* α-gallium(III) nitride, In substituting for Ga paired with Li substituting for Ga, charge -1, spin 1/2, about Cs symmetry, nucleus: Ga with 4 N at 1.93 to 1.96 Å, 1.94 Å from the atom with the most spin, mean of 2 alike: DD-PBE0 on HSE06 geometries (remark: the isotropic part lacks core polarization) A_iso(⁶⁹Ga) -87.6 MHz, axial hyperfine coupling constant b of ⁶⁹Ga (with A∥ = a + 2b) -0.76 MHz
* homogeneous gas reaction in which W(CO)5 oxidatively adds GeH4 to afford WH(GeH3)(CO)5: ωB97X-D3(BJ) (remark: a species has a lower, rearranged form) q_Hirshfeld(W) in the product -0.01 e
* bare tetragonal SrTiO3(001), SrO-ended, ordered monolayer of the thiol C10H5F17S (R-SH → RS* + H*, R = 1H,1H,2H,2H-perfluorodecyl, H* on a surface anion): optB88-vdW on rev-vdW-DF2 geometries (remark: not checked against measurements; a small difference, which magnifies errors) grafting energy per additional molecule between grafting densities of 1.65 and 2.20 nm⁻² (negative = favourable) -2.3 eV, grafting energy per additional molecule between grafting densities of 2.20 and 3.30 nm⁻² (negative = favourable) -1.8 eV
* gas-phase ligand exchange between Al(CH3)2Cl and SiF4 to form Al(CH3)ClF and SiF3CH3: PW6B95-D3(BJ)//ωB97X-D3(BJ) (remark: not checked against measurements) ΔH‡(298 K) relative to separated reactants on the singlet surface 33.5 kJ/mol
* YAl3N4 in Cm, K on Y's site, an ordered alloy: HSE06 (remark: the host's gap may be too narrow) (4+/3+) transition level above the valence band 0.80 eV, (4+/3+) transition level below the conduction band 2.93 eV, (−/2−) double acceptor level above the valence band 1.84 eV, (−/2−) double acceptor level below the conduction band 1.89 eV
* hafnon (hafnium orthosilicate), Zn substituting for Hf, charge -1, spin 1/2, about Cs symmetry, nucleus: Hf with 8 O at 2.08 to 2.30 Å, 2.16 Å from the atom with the most spin: HSE06 (remark: this charge is never the stable one; the isotropic part lacks core polarization) isotropic hyperfine coupling constant of ¹⁷⁷Hf -15.0 MHz, ¹⁷⁷Hf anisotropic hyperfine parameter b (A∥ = a + 2b) -0.38 MHz
* the reaction Ir(CH2CHCH2)(CO)3* + H* → Ir(CO)3* + CH3CHCH2* on Ir(100): r2SCAN+rVV10//rev-vdW-DF2 (remark: this method puts whole depositions too far uphill) reaction energy for separately adsorbed reactants and products 0.15 eV
* monoclinic hafnium dioxide in P21/c, Al substituting for Hf paired with a Cu interstitial defect, defect charge +1, electron spin 1/2, point symmetry ~C1: HSE06 spin population summed over all Al atoms 0.00 electrons, spin population summed over all Cu atoms 0.67 electrons, spin population summed over all Hf atoms -0.01 electrons, spin population summed over all O atoms 0.34 electrons
* 2H-phase WSe2 (P63/mmc) with 2.08% Sb-for-Se substitution (dopant concentration 6.7×10²⁰ cm⁻³), layered bulk, periodic dopants (q = 0), undoped r2SCAN+rVV10 cell, w/o SOC: HSE06 on r2SCAN+rVV10 geometries (remark: this method missed its lab check) computed carrier-induced bandgap shift at matched hole density (undoped host, uniform neutralising background) -0.030 eV
* MeOH adsorbed on InP(100)-(2×2), ending in P dimers with one H each, 0.72 intact molecules per nm²: rev-vdW-DF2//r2SCAN+rVV10 (remark: not checked against measurements) adsorbate binding energy Eb (more negative = stronger binding) -0.43 eV
* ordered Hf0.5Zr0.5O2 in Pc, W substituting for Hf paired with an O self-interstitial, polar orthorhombic phase, Hf and Zr in alternate (001) planes, charge -2, spin 1, about C1 symmetry, nucleus: Hf with 7 O at 2.04 to 2.25 Å, 3.59 Å from the atom with the most spin: DD-PBE0 on HSE06 geometries net unpaired spin inside the atomic Voronoi polyhedron 0.003 electrons
* reaction Ni(CH2CHCH2)(Cp)* + O* → Ni(Cp)* + CH2CHCH2O* on Ni(111): rev-vdW-DF2 (remark: this method missed its lab check; the path may rise further; only an estimate, as no saddle converged) activation energy relative to the separately adsorbed reactants 0.41 eV
* amorphous oxide with a metal composition of In:Ga:Zn = 1:3:2, Ga atom (bonded to 4 O; 3.48 Å from the defect) at interstitial H (charge +1; as a hydroxyl; nearest metals Ga at 2.3 Å, Zn at 2.4 Å, Zn at 2.5 Å, Zn at 2.7 Å and Ga at 2.9 Å): r2SCAN (remark: such values missed their lab check; a learned potential made the glass; includes a lasting rearrangement of the glass) ⁷¹Ga quadrupolar coupling constant C_Q 15.5 MHz, EFG asymmetry parameter η 0.33
* orthorhombic iridium monosilicide (IrSi) in Pnma, cleavage along the (001) plane, structure type: MnP, cell edges: b < a < c, plane spacing at cut: 0.79 Å, termination: Si (both sides): r2SCAN (remark: r2SCAN probably overstates the clean faces' magnetism) decohesion energy without relaxation at a separation of 1.05 Å beyond the equilibrium interplanar spacing 3.069 J m⁻², decohesion energy without relaxation at a separation of 1.4 Å beyond the equilibrium interplanar spacing 3.853 J m⁻², decohesion energy without relaxation at a separation of 1.9 Å beyond the equilibrium interplanar spacing 4.541 J m⁻², decohesion energy without relaxation at a separation of 2.6 Å beyond the equilibrium interplanar spacing 4.967 J m⁻², decohesion energy without relaxation at a separation of 3.6 Å beyond the equilibrium interplanar spacing 5.158 J m⁻², ideal work of separation (rigid, fully separated) 5.225 J m⁻²
* cubic platinum dialuminide (PtAl2) in Fm-3m, rearranged defect that replaces one Al with C: r2SCAN (remark: not checked against measurements) formation energy relative to that of off-center C on Al's site -1.02 eV
* beta-Ga2O3 in C2/m, Be on Ga's site next to In on Ga's site, charge 0, spin 1/2, on the Ga site with 4 O at a mean 1.84 Å and the Ga site with 6 O at a mean 2.00 Å, about C1 symmetry, nucleus: In with 6 O at 2.06 to 2.22 Å, part of the defect, 2.22 Å from the atom with the most spin: HSE06 (remark: the isotropic part lacks core polarization) smallest-magnitude principal component of the indium-115 hyperfine interaction -73.4 MHz, indium-115 hyperfine tensor eigenvalue with the second-largest absolute value -74.4 MHz, ¹¹⁵In hyperfine A-tensor eigenvalue with the largest absolute value -82.9 MHz
* diamond cubic elemental silicon in Fd-3m, substitutional Ga paired with substitutional Te, charge 0, spin 1/2, about C3v symmetry, nucleus: Si with 4 Si at 2.36 Å, 4.48 Å from the atom with the most spin, mean of 3 alike, the lower in isotropic coupling's size of 2 such: r2SCAN on HSE06 geometries (remark: the cell is far too small for this state; sensitive to the k-mesh; the isotropic part lacks core polarization) isotropic ²⁹Si hyperfine parameter A_iso -13.1 MHz, ²⁹Si anisotropic HFCC A_aniso (A∥ = A_iso + 2A_aniso) -0.17 MHz
* clean TiC(100) surface, ordered monolayer of the amine C8H19N (R-NH2 → RNH2*, R = octyl), coverage 3.57 molecules nm⁻², 1 per surface cell: rev-vdW-DF2 (remark: this kind of calculation missed its lab check) monolayer thickness (top atom of the uncoated surface to top atom of the molecules, excluding H) 8.2 Å
* OH-terminated amorphous SiO2 (4.1 OH nm⁻²), band of the Si-C stretch of CH2 bonded to C and Si (mixed with the skeletal bend at Si bonded to C, two Cl and O; symmetric Si-O stretch of O bonded to two Si; one mode per cell) at the reacting site after the step O-H* + Si(nPr)Cl3 → O-Si(nPr)Cl2* + HCl, A_cell = 1.5 nm²: rev-vdW-DF2 (remark: not checked against measurements; one small patch, and a learned potential made the glass; the product may have lower forms) surface-normal component of the infrared intensity per cell 2.2 km/mol
* borosilicate glass with four B to 15 Si (modelled as Si30B8O72), one H2O molecule, at one cell's bottleneck, in a ring of 6 Si, 4 B and 10 O atoms, centred 1.55 Å from the nearest atom of the undisturbed glass, closest contact H to O 1.86 Å: r2SCAN+rVV10 (remark: not checked against measurements; the glass is a bond-switching model; a lower path may be missing) permeation barrier (highest point on the lowest-barrier path through the glass, relative to the free gas) 0.10 eV, percolation barrier for diffusion through the glass, measured from the deepest site 0.95 eV, permeation-barrier zero-point correction ΔE_ZPE 0.09 eV
* a C dangling bond (backed by three Si, a C adatom over a second-layer C) near the interface of SiO2 on the polar faces of 4H-SiC, 0.5 Å into the amorphous SiO2 from interface 1, the Si face, (0001), of 4H-SiC against SiO2, total charge 0, reaction: among the atoms of C• + H2O, a step that breaks Si-C and O-H and forms C-H: HSE06 + transition-state theory with a kT/h prefactor (remark: one path at one site in one model; a more direct path may be much lower; not checked against measurements) log10(k_reverse [s⁻¹]) at 125 °C, incl. ZPE -28.3, log10(k_reverse [s⁻¹]) at 400 °C, incl. ZPE -11.2
* hexagonal lanthanum(III) oxide in P-3m1, Hf substituting for La paired with a vacant La site, charge -3, spin 1/2, about C1 symmetry, nucleus: La with 7 O at 2.32 to 2.90 Å, 3.75 Å from the atom with the most spin: DD-PBE0 on HSE06 geometries (remark: not fully relaxed; probably depends on the cell's size) net unpaired spin inside the atomic Voronoi polyhedron 0.103 electrons
* Nb_5 on Ru(0001) with every fcc hollow filled by H, lowest-energy structure found, unreacted with the surface: RPBE (remark: the same calculation in r2SCAN+rVV10 missed its lab check; a larger cell may hold a lower, longer shape; rests on an intact structure that is metastable against reacting with the surface) island binding energy per atom with respect to well-separated adatoms (> 0 if bound) 0.22 eV, energy to remove one atom from the cluster as an isolated adatom 0.21 eV, formation energy per atom with respect to bulk metal 1.41 eV, Eb/n relative to isolated gas-phase atoms (positive = bound) 4.98 eV, E_frag (3 + 2 atoms, fragments adsorbed) 1.28 eV
* reactant complex of the gas-phase protolysis MoHCp(CO)3 + HCOOH → Mo(HCOO)Cp(CO)3 + H2, in the singlet electronic state: PBE0-D3(BJ)//ωB97X-D3(BJ) (remark: not checked against measurements) relative enthalpy ΔH at 298 K (isolated reactants taken as zero) -20.2 kJ/mol